When a Br atom (in Br2H2HfN; bonded to Hf; one of 2 alike) of the adsorbed product of the step O-HfBr3* + NH3 → O-HfBr2(NH2)* + HBr (earlier: HfBr4 binds at O-H and loses Br as HBr) on (101) face of alpha-cristobalite SiO2 carrying 4.9 hydroxyls per square nanometre as single silanols (adsorbate coverage of 0.61 per nm²) is calculated with HSE06 ΔSCF on r²SCAN+rVV10 geometries (remark: not checked against measurements; the product may have lower forms), the core-level Br 3d5/2 binding-energy shift (relative to Br bonded to Hf in gaseous HfBr4) is -1.19 eV.
When NH3* dissociation to NH2* + H* on N/Rh(111) with 6.0 N atoms/nm² (lateral cell area: 1.01 nm²) is calculated with rev-vdW-DF2 (remark: this method missed its lab check on clean surfaces' barriers; the layer has a lower arrangement that the search missed), the activation barrier from the adsorbed reactant is 1.80 eV, the energy of the transition state relative to the gas-phase reactant is 0.40 eV and the energy of the transition state less that on the clean surface, both relative to the gas is 0.17 eV.
When an O atom (of a hydroxyl; neighbours Ga at 1.92 Å (which has 4 O), Ga at 2.06 Å (5 O); H at 0.981 Å; 0.98 Å from the defect) at interstitial H (charge -1; as a hydroxyl; nearest metals Ga at 2.4 Å, Ga at 2.5 Å, Ga at 2.5 Å, Ga at 2.6 Å and Ga at 2.9 Å) in amorphous Ga2O3 is calculated with HSE06 on r²SCAN geometries (remark: such values missed their lab check; a learned potential made the glass; metals trap two of the electrons, and in HSE06 such forms are almost never as stable as charge +1), the quadrupole coupling C_Q of ¹⁷O is 6.36 MHz and the field-gradient asymmetry η is 0.73.
We ran LAK + Landauer transport on Cu substituting for Al at the Σ3 (112)[1-10] symmetric tilt grain boundary in L12 Al3Sc (0.61 solute atoms/nm²) (remark: the same calculation in r2SCAN missed its lab check on pure metals' clean boundaries; the solute hardly binds there; the solute's site lies off the boundary plane; may not be converged) and found that its specific resistance added to the clean boundary's is 0.090 fΩ m², its specific resistance is 1.87 fΩ m², its mean electron reflection probability is 51.2 % and its Landauer conductance per area is 0.2740 ×10¹⁵ S/m².
We ran r²SCAN on r²SCAN+rVV10 geometries on an I atom (bonded to Si) of intact adsorbed SiI4 on a-Al2O3 functionalized with OH at 7.2 groups/nm² (adsorbate coverage of 0.90 per nm²) (remark: one small patch, and a learned potential made the glass; the surface is metastable, as it has a lower form; at best metastable, as a reacted form is lower) and found that its Bader charge of I (ground state) is -0.46 e, its Bader charge of I (with the core hole, counting its charge) is 0.12 e and its adsorbate's gain of Bader electrons with the core hole (which overstates the charge transfer) is 0.11.
We ran r²SCAN ΔSCF on a vacancy–H defect pair (V_N–H_i) in sinoite (Si2N2O) (charge -2, atom: O with 2 Si at 1.59 to 1.78 Å, 2.4 Å from the defect) (remark: such values missed their lab check) and found that its core-level O 1s binding-energy shift (relative to the perfect crystal) is -2.79 eV, its initial-state part of the O 1s shift (relative to the perfect crystal) is -2.35 eV and its final-state (screening) part of the O 1s shift (relative to the perfect crystal) is -0.44 eV.
When a Zr atom occupying a Cd lattice site (ZrCd) in hawleyite (CdS) is calculated with HSE, the zero phonon line (hole capture at charge +1) is 1.92 eV, the relaxation energy (hole capture at charge +1) is 0.42 eV, the mean phonon energy (hole capture at charge +1) is 34 meV, the lower bound on the Huang Rhys factor (hole capture at charge +1) is 12.5, the classical barrier to nonradiative capture (hole capture at charge +1) is 1.32 eV and the emission peak if radiative (hole capture at charge +1) is 1.50 eV.
We ran transition-state theory on HSE06-D3(BJ)//r²SCAN+rVV10 on the reaction HfCl4 → HfCl3* + Cl* at a full inhibitor layer of butylphosphonic acid (bound by BuPO3H2 + OH* → PC4H10O3* + H2O; 3.3 per nm²) on amorphous HfO2 with 6.7 OH per 100 Å² of surface (at a gas pressure of 10 Pa, in a 1.19 nm² simulation cell) (remark: not checked against measurements; a lower path may exist; from a constrained structure, not a true saddle; one patch of a glass that a learned potential made; the top may be a constrained point on the way into the layer; with estimated vibrations) and found that its log10 of the rate constant of the reaction from the adsorbed state in s⁻¹ (250 °C) is 3.2.
We ran r²SCAN ΔSCF on r²SCAN+rVV10 geometries on an O atom (in MoO2; bonded to Mo, and to Ir of the surface) of the adsorbed product of the step MoO2Cl* → MoO2* + Cl* (earlier: MoO2Cl2 dissociates at its bond to Cl) on bare (111)-oriented iridium surface (adsorbate coverage of 0.98 per nm²) (remark: its lab check passed, but had no case like this; the product may have lower forms) and found that its core-level O 1s binding energy (from the Fermi level, calibrated to one measured line) is 529.48 eV.
When the Cl_O defect in amorphous InGaZnO4 (fourfold-coordinated O site, originally 1.97 Å from Zn, 2.01 Å from Ga, 2.11 and 2.54 Å from two In, Fermi level at the bottom of the conduction band, ½Cl2 and ½O2 as references) is calculated with HSE (remark: a learned potential made the glass; not checked against measurements; one site in one model; includes a lasting rearrangement of the glass), the formation energy (charge -1) is 3.21 eV.
When the gas-phase reaction SiH2Me2 → SiHMe + CH4 is calculated with transition-state theory on ωB97M(2)//PBE0-D3(BJ) (remark: not checked against measurements), the log10 of the high-pressure rate constant in s⁻¹ (200 °C) is -21.1, the log10 of the high-pressure rate constant in s⁻¹ (300 °C) is -14.9 and the log10 of the high-pressure rate constant in s⁻¹ (400 °C) is -10.6.
We ran PBE0-D3(BJ)/SMD//B3LYP-D4 with no outer waters and a literature proton hydration energy on the aqueous equilibrium [TeCl3(OH)(H2O)] + Cl⁻ + H⁺ ⇌ [TeCl4(H2O)2] (remark: not checked against measurements, and ωB97M-V/SMD's mean absolute error on binding constants is 8.1 log units) and found that its log10 of the equilibrium constant at 25 °C is 1.7.
When N-doped amorphous In-Ga-O (one N_O, In:Ga = 1:2) (O site originally coordinated by three Ga (1.90, 1.90, 1.97 Å) and one In (2.54 Å), E_F at the CBM, referenced to ½N2 and ½O2) is calculated with HSE (remark: a learned potential made the glass; not checked against measurements, and a related check on crystals missed; one site in one model), the formation energy (charge +1) is 5.86 eV and the formation energy (charge -1) is 2.92 eV.
We ran r²SCAN+rVV10 on cluster of 3 W atoms on freestanding single-layer MoS2 with one S vacancy per 16 top-layer S sites (lowest-energy 3D or upright configuration) and found that its shortest W-W distance within the cluster is 2.21 Å, its shortest distance to a surface S atom is 2.41 Å, its net Bader charge on the cluster is 1.05 e, its net Hirshfeld spin moment on the cluster is 0.1 μB and its adhesion energy against the free cluster frozen in this shape (positive if bound) is 6.54 eV.
We ran HSE06 ΔSCF on r²SCAN+rVV10 geometries on an S atom (bonded to 2 C) of gaseous thiophene (free molecule) and found that its core-level S 2p3/2 binding energy (from the vacuum level, calibrated to one measured line) is 169.86 eV and its core-level S 2p3/2 binding-energy shift (relative to S bonded to 2 H in gaseous H2S) is -0.34 eV.
We ran B2GP-PLYP-D3(BJ)//ωB97X-D3(BJ) on the gas-phase dissociative ionization e⁻ + Mo(NtBu)(NH2) → Mo(NH2)⁺ + NtBu + 2 e⁻ (remark: not checked against measurements) and found that its thermochemical threshold energy at 0 K is 11.74 eV.